Calculated properties

Ba2CoOsO6 in P4/mmm, P4/mmm atomic arrangement with 33% mixed pairs
functional: HSE
magnetic moment: 0.5 μ_B/atom